Relaxed structures from a DFT study of these cases:
- C on O's site with added H near the interface of amorphous Al2O3 on amorphous In3GaZn2O8
- C on O's site near the interface of amorphous Al2O3 on amorphous In3GaZn2O8

They can include metastable forms and reference structures, such as a clean host or a free molecule. Learned potentials proposed many of the starting structures, and made any amorphous part.

A periodic cell (Al52CGa10In30O157Zn20), relaxed in HSE06:
270
Lattice="11 0 0 0 11 0 0 0 26.1985" pbc="T T T"
O 0.337 10.047 0.216
In 8.312 3.518 0.331
O 7.546 9.46 0.272
In 2.587 3.767 0.647
O 5.572 7.144 0.705
Zn 6.925 0.222 0.82
Zn 3.609 0.335 0.756
O 5.977 3.19 1.149
O 9.24 5.176 1.06
Ga 5.754 5.253 1.062
In 3.49 7.452 1.123
In 9.397 9.107 1.086
O 1.323 7.71 1.196
O 3.87 5.22 1.433
In 0.095 6.016 1.4
Zn 0.077 2.441 1.582
O 9.21 2.272 1.698
O 3.271 9.681 1.752
O 3.291 2.044 1.901
Zn 1.338 9.708 1.957
O 1.044 4.007 2.274
O 5.84 0.13 2.443
O 9.428 7.517 2.42
O 0.867 0.815 2.555
O 8.845 10.532 2.568
Zn 8.449 5.748 2.725
In 5.334 2.134 2.768
O 6.515 5.633 2.794
O 3.942 7.284 3.186
Zn 4.119 5.189 3.418
Ga 10.323 0.133 3.464
Ga 2.338 1.567 3.455
Zn 8.873 2.751 3.507
O 0.556 6.536 3.634
O 0.228 9.474 3.628
In 4.269 9.486 3.571
O 7.157 1.999 3.92
O 9.43 4.523 4.039
Ga 10.186 7.764 4.105
In 7.258 10.736 4.137
O 4.696 3.511 4.181
O 6.128 8.974 4.226
O 3.522 0.39 4.281
In 0.626 4.474 4.313
Zn 2.311 7.136 4.283
O 10.027 1.509 4.593
In 6.387 6.934 4.554
O 2.653 5.302 4.824
O 1.756 2.613 4.858
O 8.509 7.169 4.996
O 2.92 8.75 5.217
Zn 1.154 9.523 5.375
In 6.309 2.945 5.573
O 8.788 10.221 5.598
O 6.825 5.046 5.67
O 10.794 8.155 5.894
Zn 4.333 0.578 6.018
O 6.352 0.565 5.971
In 8.934 5.04 6.051
In 3.11 3.893 6.168
O 0.084 4.909 6.303
O 5.163 7.014 6.279
In 9.121 1.106 6.451
Zn 1.139 1.623 6.476
O 4.535 2.447 6.606
O 8.092 3.006 6.728
In 8.823 8.443 6.782
O 1.141 10.705 6.851
Zn 0.342 6.634 7.058
In 3.869 8.338 7.09
Zn 5.828 5.517 7.291
O 10.577 2.092 7.432
O 9.304 6.488 7.64
O 4.337 10.374 7.595
O 2.111 2.843 7.706
O 1.738 7.85 7.839
O 7.154 8.844 7.939
O 4.129 4.762 8.046
In 6.451 10.847 7.966
Ga 0.88 9.547 8.216
O 8.341 0.664 8.396
In 3.98 2.598 8.663
In 7.731 2.84 8.815
O 5.913 1.757 8.944
O 6.793 4.866 8.89
O 10.138 9.291 8.854
In 0.318 3.089 9.022
O 4.364 8.14 9.175
Zn 8.588 5.663 9.251
O 9.39 3.895 9.676
Zn 2.192 7.633 9.773
In 6.526 8.174 9.787
O 1.836 9.731 9.8
In 3.988 10.192 9.81
O 3.271 1.133 9.965
In 4.709 5.328 9.984
In 9.238 0.151 10.185
O 10.841 1.391 10.28
O 1.748 3.929 10.253
O 6.16 10.205 10.282
O 8.445 7.285 10.396
Ga 10.074 8.166 10.37
Zn 1.486 0.521 10.567
O 0.441 7.016 10.57
O 4.544 3.375 10.697
O 7.891 1.734 10.91
Zn 5.88 1.84 10.935
O 3.12 6.456 10.979
O 5.898 6.601 11.04
Ga 2.858 3.007 11.462
O 9.846 9.598 11.6
In 1.318 5.463 11.747
In 9.163 3.066 11.809
O 3.89 9.746 11.954
O 2.019 1.513 12.214
Zn 7.735 6.589 12.16
In 4.376 7.695 12.199
O 10.891 3.926 12.338
Zn 5.955 10.324 12.429
O 7.94 4.679 12.541
O 5.252 1.223 12.701
O 6.299 8.437 12.685
O 2.754 4.248 12.792
O 9.971 1.528 13.282
In 3.343 0.168 13.45
Ga 9.913 9.065 13.389
O 8.722 7.666 13.549
Ga 0.772 1.751 13.622
O 0.501 5.962 13.692
O 3.696 6.935 13.908
Al 10.852 4.384 14.022
Zn 4 4.971 13.989
O 5.657 3.992 14.089
Ga 5.844 2.169 14.185
Al 7.513 4.292 14.21
O 0.623 8.649 14.195
O 7.646 2.487 14.424
O 6.422 10.49 14.517
In 7.04 8.469 14.611
O 0.88 3.217 14.777
C 1.611 0.5 14.913
O 9.358 4.561 14.919
O 9.417 10.018 14.904
Al 0.574 7.056 14.981
In 9.121 1.166 15.179
O 7.22 5.678 15.383
Al 1.376 9.693 15.451
Al 3.628 7.332 15.648
O 3.009 9.055 15.772
O 5.223 1.586 15.873
O 5.539 7.591 15.905
O 4.055 5.593 16.048
Al 8.891 5.903 15.987
O 1.891 6.647 16.016
O 10.08 7.207 15.954
Al 6.202 0.093 16.145
O 1.875 1.048 16.119
Al 9.609 8.926 16.352
Al 1.198 2.659 16.515
O 2.935 3.397 16.506
Al 5.756 5.765 16.465
O 7.912 8.508 16.608
O 7.825 0.447 16.743
O 10.355 2.087 16.655
Al 2.402 5.085 16.764
O 0.245 9.533 16.855
Al 4.508 2.807 17.02
O 0.612 4.305 17.178
O 5.423 9.896 17.16
O 5.763 4.074 17.279
Al 3.745 9.444 17.348
Al 9.805 3.544 17.499
O 8.867 5.088 17.544
Al 6.326 8.265 17.48
O 8.087 2.842 17.945
O 3.915 7.783 17.856
O 6.587 6.378 17.973
Al 7.269 4.39 18.178
O 2.591 10.396 18.181
Al 7.932 1.175 18.344
O 4.186 1.917 18.501
O 2.524 5.373 18.496
O 1.422 2.347 18.584
Al 0.871 9.638 18.58
Al 2.594 1.018 18.959
Al 2.806 7.044 18.992
O 6.464 0.585 19.127
Al 1.083 4.383 19.075
O 1.353 8.018 19.098
O 6.767 8.586 19.171
O 10.165 9.1 19.224
O 10.281 3.448 19.259
O 9.326 0.797 19.383
Al 10.906 1.763 19.531
O 0.016 5.749 19.501
O 0.819 0.137 19.618
Al 7.195 6.878 19.656
O 7.521 4.752 19.901
Al 10.687 7.459 19.881
Al 5.106 1.536 20.019
Al 9.408 5.072 20
O 8.911 6.85 19.989
Al 6.33 10.059 20.173
Al 9.42 10.256 20.294
O 4.69 9.338 20.49
O 3.406 0.871 20.557
O 3.444 6.813 20.603
O 1.876 4.226 20.833
O 5.943 6.437 20.848
O 5.896 2.924 20.93
O 7.888 9.978 21.065
O 0.494 1.869 21.245
Al 6.136 4.715 21.326
O 5.726 0.464 21.427
Al 4.86 7.79 21.449
Al 0.914 0.141 21.519
Al 2.917 5.48 21.598
O 0.131 7.465 21.607
O 2.05 9.791 21.597
Al 3.767 10.399 21.564
O 9.783 4.649 21.665
O 10.34 10.404 21.772
Al 1.383 3.077 22.083
O 4.348 4.614 22.218
Al 6.483 1.838 22.277
Al 1.688 8.118 22.417
Al 0.059 5.772 22.512
O 6.155 8.484 22.491
O 1.827 6.246 22.75
O 3.55 8.216 22.692
Al 7.519 9.45 22.714
O 8.152 2.257 22.763
O 7.159 4.86 22.855
O 2.769 2.431 23.035
Al 8.799 4.086 23.034
O 0.615 4.026 23.297
O 4.008 10.909 23.311
O 1.021 0.417 23.429
Al 4.13 3.45 23.541
O 8.98 8.847 23.515
Al 10.417 9.926 23.455
O 5.584 2.441 23.694
O 7.077 10.961 23.691
O 9.817 5.92 23.774
Al 2.663 0.86 23.879
O 0.73 8.775 23.891
Al 8.377 1.238 24.24
O 4.934 6.355 24.242
Al 6.521 5.763 24.271
Al 4.121 7.86 24.287
Al 5.411 10.726 24.386
Al 9.214 7.355 24.478
O 9.821 0.263 24.569
O 9.352 3.472 24.645
Al 0.085 3.828 24.941
O 7.526 7.091 24.924
O 5.26 9.085 25.008
Al 0.521 0.579 25.337
O 4 3.386 25.318
O 2.767 7.974 25.398
O 2.337 0.577 25.543
Al 5.685 2.589 25.598
O 6.603 4.587 25.599
O 7.456 1.762 25.667
Al 0.995 8.38 25.656
O 5.181 0.766 25.82
O 0.453 2.301 25.831
O 10.244 7.743 25.849
Al 6.508 8.19 25.888
O 1.02 4.92 25.965

A periodic cell (Al52CGa10In30O157Zn20, charge -1, net moment 1 μB), relaxed in HSE06:
270
Lattice="11 0 0 0 11 0 0 0 26.1985" pbc="T T T"
O 0.338 10.056 0.206
In 8.314 3.495 0.327
O 7.54 9.45 0.271
Zn 3.605 0.334 0.744
In 2.591 3.753 0.658
O 5.581 7.146 0.706
Zn 6.893 0.209 0.789
O 9.252 5.151 1.048
Ga 5.765 5.253 1.057
In 3.491 7.442 1.086
In 9.392 9.096 1.092
O 5.986 3.176 1.15
O 1.325 7.712 1.165
O 3.886 5.205 1.431
In 0.1 6.015 1.39
Zn 0.08 2.397 1.586
O 9.208 2.247 1.697
O 3.287 9.676 1.734
O 3.321 2.024 1.912
Zn 1.351 9.704 1.94
O 1.068 3.951 2.266
O 5.872 0.113 2.447
O 9.454 7.486 2.412
O 0.888 0.786 2.578
O 8.882 10.495 2.602
Zn 8.482 5.698 2.73
In 5.363 2.118 2.787
O 6.541 5.621 2.791
O 3.947 7.275 3.141
Zn 4.177 5.188 3.424
Ga 10.357 0.086 3.513
Ga 2.377 1.526 3.463
Zn 8.902 2.701 3.521
In 4.311 9.454 3.541
O 0.592 6.49 3.592
O 0.27 9.433 3.624
O 7.18 1.962 3.943
O 9.471 4.478 4.031
Ga 10.228 7.722 4.099
O 4.748 3.506 4.208
O 6.168 8.944 4.222
In 7.303 10.703 4.161
O 3.587 0.364 4.278
In 0.681 4.434 4.295
Zn 2.34 7.104 4.259
O 10.042 1.471 4.624
In 6.478 6.909 4.566
O 2.695 5.274 4.82
O 1.808 2.577 4.865
O 8.575 7.136 5.006
O 2.973 8.713 5.188
Zn 1.214 9.482 5.364
In 6.363 2.889 5.619
O 8.861 10.173 5.614
O 6.91 4.988 5.68
O 10.879 8.088 5.868
Zn 4.402 0.503 6.028
O 6.438 0.52 6.021
In 9.008 4.974 6.058
In 3.179 3.855 6.159
O 5.193 6.917 6.221
O 0.153 4.861 6.277
In 9.168 1.039 6.513
Zn 1.195 1.598 6.492
O 4.573 2.378 6.611
O 8.142 2.953 6.788
In 8.936 8.405 6.834
O 1.183 10.673 6.834
Zn 0.427 6.58 7.045
In 3.937 8.259 7.053
Zn 5.898 5.472 7.285
O 10.624 2.087 7.428
O 9.39 6.407 7.632
O 4.393 10.275 7.561
O 2.165 2.832 7.722
O 1.838 7.789 7.806
O 7.211 8.743 7.93
O 4.212 4.708 8.047
In 6.516 10.777 8.023
Ga 0.952 9.485 8.185
O 8.426 0.587 8.482
In 4.037 2.539 8.681
O 10.213 9.104 8.703
In 7.807 2.809 8.88
O 6.856 4.855 8.92
O 5.989 1.743 8.96
In 0.389 3.012 9.045
O 4.429 7.995 9.137
Zn 8.667 5.633 9.243
Zn 2.318 7.585 9.747
O 9.495 3.896 9.751
In 6.581 8.139 9.812
O 1.858 9.666 9.788
In 4.021 10.08 9.783
O 3.352 1.022 9.9
In 4.821 5.269 9.986
O 6.135 10.156 10.148
O 10.948 1.316 10.278
O 1.744 3.851 10.345
Ga 10.134 8.128 10.292
In 9.244 0.232 10.364
O 8.509 7.227 10.407
O 0.533 7.001 10.53
Zn 1.621 0.489 10.624
O 4.559 3.333 10.7
O 7.971 1.85 10.924
Zn 5.939 1.747 10.952
O 3.206 6.382 10.996
O 5.998 6.544 11.112
O 9.83 9.541 11.533
Ga 2.934 2.986 11.571
In 1.375 5.445 11.685
In 9.25 3.222 11.889
O 3.75 9.466 11.871
O 2.084 1.524 12.228
Zn 7.811 6.478 12.166
In 4.488 7.475 12.293
O 10.799 4.451 12.581
O 7.86 4.61 12.623
O 5.319 1.23 12.674
O 2.811 4.334 12.81
O 6.186 8.561 12.762
Zn 5.468 10.342 12.773
O 9.936 1.633 13.175
Ga 9.924 8.894 13.316
In 2.29 9.361 13.372
Ga 0.765 1.407 13.498
O 8.619 7.602 13.536
O 0.522 7.981 13.598
O 3.364 7.676 13.995
Ga 5.86 2.032 14.214
O 5.593 3.872 14.207
Al 0.01 4.238 14.307
Al 7.436 4.227 14.295
Zn 3.739 4.416 14.415
C 1.151 10.762 14.361
O 7.652 2.445 14.499
In 7.09 8.573 14.622
O 6.376 10.55 14.645
O 0.875 2.787 14.733
O 1.168 5.419 14.834
O 9.452 9.94 14.807
O 9.417 4.524 15.027
Al 0.706 7.071 15.107
In 9.153 1.136 15.15
O 7.211 5.676 15.387
O 3.965 5.804 15.841
Al 3.61 7.635 15.812
O 10.126 7.271 15.916
O 5.574 7.697 15.916
O 5.223 1.603 15.952
Al 8.908 5.952 15.971
O 3.177 9.471 16.007
Al 1.683 10.495 16.2
Al 6.199 0.135 16.277
O 2.938 3.532 16.26
O 1.917 7.152 16.347
Al 9.699 8.995 16.346
Al 5.681 5.87 16.405
Al 1.179 2.592 16.517
Al 2.172 5.261 16.537
O 8.001 8.532 16.617
O 10.322 2.047 16.686
O 7.874 0.433 16.77
O 2.003 1.076 16.893
Al 4.463 2.895 16.972
O 0.231 9.706 17.003
O 0.551 4.243 17.124
O 5.658 4.212 17.236
Al 9.744 3.571 17.439
O 5.538 9.918 17.354
O 8.853 5.16 17.546
Al 6.447 8.29 17.506
Al 3.878 9.489 17.649
O 7.979 2.908 17.823
O 6.586 6.43 17.95
O 3.963 7.772 17.872
Al 7.213 4.486 18.111
Al 7.919 1.256 18.332
O 2.475 5.37 18.326
O 2.575 10.275 18.421
O 4.141 2.051 18.465
Al 0.825 9.625 18.746
Al 2.499 1.115 18.769
O 1.378 2.554 18.823
Al 2.747 7.01 18.907
Al 1.121 4.386 19.047
O 6.435 0.677 19.12
O 10.101 3.457 19.229
O 1.305 7.981 19.161
O 6.817 8.591 19.223
O 10.137 9.096 19.331
O 9.26 0.866 19.421
O 0.012 5.717 19.495
O 0.725 0.223 19.618
Al 10.835 1.856 19.594
Al 7.191 6.863 19.674
O 7.455 4.782 19.863
Al 10.655 7.425 19.911
Al 5.03 1.61 19.975
Al 9.389 5.035 19.971
O 8.904 6.817 20.008
Al 6.314 10.111 20.144
Al 9.39 10.321 20.309
O 4.652 9.385 20.398
O 3.343 0.941 20.456
O 3.426 6.804 20.527
O 5.851 2.952 20.931
O 1.878 4.296 20.855
O 5.917 6.463 20.856
O 7.852 10.074 21.075
O 0.411 1.923 21.317
Al 6.105 4.736 21.315
O 5.634 0.492 21.395
Al 4.819 7.833 21.372
Al 0.885 0.198 21.51
Al 3.75 10.501 21.47
Al 2.914 5.535 21.61
O 0.098 7.46 21.632
O 2.03 9.841 21.573
O 9.766 4.646 21.66
O 10.318 10.445 21.784
Al 1.384 3.12 22.071
O 4.336 4.651 22.239
Al 6.441 1.846 22.251
Al 1.663 8.146 22.398
O 6.102 8.551 22.431
Al 0.054 5.772 22.516
O 3.527 8.2 22.64
O 8.115 2.264 22.74
Al 7.489 9.475 22.691
O 7.142 4.868 22.845
O 1.819 6.285 22.764
O 2.758 2.441 23.023
Al 8.777 4.081 23.015
O 0.625 4.057 23.307
O 3.977 10.912 23.276
O 1.001 0.43 23.442
Al 10.391 9.942 23.449
Al 4.114 3.462 23.537
O 8.949 8.858 23.494
O 5.563 2.444 23.686
O 7.046 10.981 23.668
O 9.808 5.92 23.78
Al 2.647 0.869 23.866
O 0.71 8.799 23.878
Al 8.358 1.251 24.216
Al 4.109 7.875 24.24
Al 6.511 5.761 24.265
O 4.933 6.377 24.262
Al 5.381 10.732 24.349
Al 9.202 7.367 24.456
O 9.793 0.27 24.568
O 9.341 3.459 24.623
Al 0.074 3.835 24.938
O 7.515 7.095 24.902
O 5.254 9.091 24.98
Al 0.51 0.586 25.321
O 3.993 3.389 25.318
O 2.763 7.998 25.368
O 2.334 0.6 25.538
Al 5.676 2.587 25.591
O 6.599 4.584 25.595
Al 0.986 8.395 25.636
O 7.442 1.761 25.651
O 5.171 0.76 25.802
O 0.433 2.303 25.829
O 10.23 7.761 25.831
Al 6.495 8.19 25.867
O 1.02 4.915 25.974

A periodic cell (Al52CGa10In30O157Zn20, charge -2), relaxed in HSE06:
270
Lattice="11 0 0 0 11 0 0 0 26.1985" pbc="T T T"
O 0.326 10.068 0.203
In 8.322 3.504 0.305
O 7.534 9.458 0.271
Zn 3.584 0.349 0.726
In 2.595 3.765 0.661
O 5.584 7.163 0.711
Zn 6.865 0.215 0.771
Ga 5.77 5.269 1.047
O 5.981 3.185 1.139
O 9.254 5.154 1.056
In 3.487 7.457 1.071
In 9.386 9.095 1.089
O 1.312 7.724 1.154
O 3.892 5.216 1.434
In 0.101 6.02 1.382
Zn 0.079 2.394 1.579
O 9.203 2.261 1.695
O 3.282 9.693 1.728
O 3.322 2.024 1.924
Zn 1.345 9.707 1.94
O 1.07 3.952 2.262
O 5.879 0.121 2.45
O 9.465 7.491 2.421
O 0.892 0.791 2.589
O 8.902 10.484 2.625
Zn 8.499 5.685 2.744
In 5.377 2.128 2.784
O 6.552 5.63 2.785
O 3.933 7.295 3.127
Zn 4.194 5.198 3.427
Ga 10.373 0.079 3.538
Ga 2.385 1.52 3.482
Zn 8.909 2.697 3.526
In 4.317 9.454 3.535
O 0.599 6.492 3.592
O 0.299 9.435 3.656
O 7.186 1.956 3.955
O 9.486 4.472 4.048
Ga 10.245 7.727 4.113
O 4.766 3.512 4.212
O 6.181 8.949 4.213
In 7.324 10.704 4.18
O 3.585 0.345 4.301
In 0.694 4.434 4.3
Zn 2.342 7.106 4.261
O 10.045 1.471 4.637
In 6.519 6.914 4.56
O 2.709 5.27 4.815
O 1.816 2.569 4.89
O 8.601 7.149 5.025
O 2.98 8.701 5.211
Zn 1.23 9.484 5.419
In 6.376 2.883 5.635
O 8.886 10.178 5.648
O 6.951 4.979 5.663
O 10.899 8.084 5.894
Zn 4.438 0.465 6.042
O 6.463 0.503 6.047
In 9.034 4.959 6.093
In 3.197 3.857 6.17
O 5.215 6.889 6.184
O 0.176 4.882 6.279
In 9.211 1.048 6.548
Zn 1.216 1.611 6.558
O 4.577 2.348 6.603
O 8.149 2.947 6.806
In 8.975 8.403 6.87
O 1.149 10.677 6.893
Zn 0.436 6.583 7.094
In 3.953 8.201 7.055
Zn 5.962 5.484 7.281
O 10.634 2.172 7.44
O 4.457 10.209 7.561
O 9.41 6.399 7.674
O 2.19 2.85 7.767
O 1.845 7.796 7.848
O 4.246 4.703 7.987
O 7.262 8.724 7.97
In 6.574 10.762 8.056
Ga 0.939 9.488 8.259
O 8.47 0.588 8.508
In 4.075 2.515 8.677
O 10.214 9.102 8.811
In 7.841 2.841 8.909
O 6.901 4.898 8.906
O 6.035 1.749 8.978
In 0.398 3.062 9.098
O 4.524 7.873 9.097
Zn 8.715 5.66 9.333
In 4.058 9.99 9.74
O 3.43 0.937 9.826
O 9.498 3.906 9.815
Zn 2.25 7.582 9.806
In 6.654 8.043 9.84
O 1.898 9.643 9.835
In 4.721 5.363 9.919
O 0.043 1.294 10.235
O 6.185 10.066 10.183
In 9.314 0.263 10.396
O 1.68 4.012 10.386
Ga 10.122 8.179 10.468
Zn 1.73 0.527 10.637
O 0.487 7.001 10.553
O 8.533 7.203 10.588
O 4.516 3.391 10.652
O 8.002 1.856 10.943
Zn 5.933 1.882 10.97
O 3.188 6.44 11.026
O 6.004 6.454 11.124
Ga 2.893 3.166 11.566
O 9.871 9.629 11.642
O 3.931 9.38 11.815
In 1.303 5.583 11.854
In 9.205 3.224 12.009
O 2.155 1.64 12.199
In 4.605 7.405 12.334
Zn 5.785 10.22 12.319
Zn 7.791 6.45 12.402
O 5.389 1.035 12.55
O 7.718 4.506 12.688
O 10.745 4.467 12.676
O 6.451 8.474 12.707
O 2.812 4.471 12.825
O 9.996 1.643 13.227
In 2.604 9.481 13.421
Ga 0.867 1.43 13.506
O 0.534 7.879 13.54
Ga 10.611 9.524 13.454
O 3.5 7.711 13.99
O 5.354 3.493 14.096
C 1.055 10.643 14.126
Ga 5.827 1.637 14.217
Al 7.052 4.01 14.244
O 8.382 6.995 14.154
O 7.574 2.313 14.446
Al 0.047 4.199 14.389
Zn 3.623 4.227 14.49
In 7.224 8.666 14.635
O 6.347 10.62 14.683
O 0.975 2.767 14.762
O 1.204 5.42 14.81
O 9.3 9.862 14.793
Al 0.668 7.064 15.093
In 9.143 1.156 15.19
O 9.546 4.39 15.271
O 7.021 5.267 15.489
Al 8.772 5.994 15.693
O 3.93 5.76 15.817
Al 3.63 7.602 15.801
O 5.59 7.655 15.894
O 3.124 9.502 15.932
O 5.209 1.538 16.038
O 10.157 7.253 15.987
Al 1.583 10.496 16.01
O 2.933 3.496 16.309
O 1.925 7.17 16.301
Al 6.224 0.117 16.368
Al 5.602 5.821 16.449
Al 9.672 8.929 16.356
Al 2.161 5.28 16.525
Al 1.195 2.577 16.595
O 10.337 2.072 16.691
O 7.97 8.582 16.685
O 7.898 0.441 16.81
O 1.965 0.996 16.828
O 0.209 9.729 16.933
Al 4.454 2.854 17.013
O 0.587 4.295 17.084
Al 9.721 3.741 17.188
O 5.549 4.198 17.374
O 5.503 9.892 17.367
O 8.793 5.297 17.471
Al 6.404 8.263 17.493
Al 3.824 9.517 17.569
O 7.978 2.968 17.722
O 3.925 7.797 17.814
Al 7.215 4.539 18.027
O 6.51 6.437 17.956
Al 7.918 1.349 18.318
O 2.458 5.402 18.316
O 4.084 1.99 18.482
O 2.597 10.258 18.474
O 1.373 2.558 18.699
Al 0.815 9.655 18.674
Al 2.463 1.074 18.757
Al 2.719 7.044 18.874
Al 1.067 4.416 18.98
O 6.425 0.719 19.091
O 10.118 3.533 19.098
O 1.274 8.013 19.121
O 6.778 8.592 19.218
O 10.118 9.148 19.284
O 9.234 0.932 19.425
O 0.714 0.263 19.542
Al 10.805 1.914 19.489
O 0.013 5.765 19.498
Al 7.176 6.867 19.648
O 7.445 4.805 19.82
Al 9.374 5.064 19.884
Al 10.626 7.47 19.873
Al 4.993 1.622 19.98
O 8.887 6.851 19.989
Al 6.3 10.134 20.091
Al 9.363 10.362 20.271
O 4.657 9.407 20.428
O 3.285 0.962 20.5
O 3.413 6.84 20.495
O 1.871 4.295 20.804
O 5.829 2.98 20.915
O 5.911 6.482 20.853
O 7.827 10.086 21.048
O 0.404 1.959 21.23
Al 6.113 4.756 21.271
Al 0.879 0.235 21.431
O 5.627 0.527 21.38
Al 4.814 7.847 21.366
Al 2.895 5.545 21.55
Al 3.716 10.505 21.464
O 9.743 4.658 21.596
O 0.065 7.515 21.603
O 1.999 9.853 21.552
O 10.308 10.488 21.736
Al 1.366 3.138 22.028
Al 6.425 1.885 22.23
O 4.312 4.68 22.224
Al 0.017 5.799 22.434
Al 1.64 8.161 22.363
O 6.083 8.538 22.476
O 3.504 8.208 22.631
O 8.101 2.279 22.737
O 1.782 6.294 22.695
Al 7.471 9.481 22.664
O 7.129 4.882 22.825
O 2.734 2.473 23.017
Al 8.783 4.123 22.988
O 0.592 4.066 23.268
O 3.957 10.924 23.266
O 0.978 0.461 23.407
Al 10.394 9.973 23.397
Al 4.095 3.492 23.52
O 8.946 8.887 23.46
O 5.546 2.469 23.674
O 9.775 5.951 23.709
O 7.03 10.978 23.662
Al 2.624 0.891 23.836
O 0.701 8.822 23.861
Al 8.331 1.241 24.192
Al 6.504 5.777 24.246
Al 4.1 7.888 24.225
O 4.923 6.389 24.283
Al 5.363 10.738 24.333
Al 9.194 7.394 24.417
O 9.78 0.279 24.543
O 9.337 3.512 24.611
Al 0.078 3.84 24.91
O 7.511 7.114 24.886
O 5.229 9.107 24.993
Al 0.491 0.595 25.296
O 3.984 3.406 25.311
O 2.749 8.002 25.356
O 2.316 0.61 25.512
O 7.436 1.773 25.635
Al 5.669 2.604 25.574
O 6.6 4.603 25.587
Al 0.971 8.409 25.617
O 5.16 0.773 25.789
O 0.41 2.308 25.816
O 10.218 7.766 25.807
Al 6.486 8.201 25.853
O 1.021 4.915 25.961
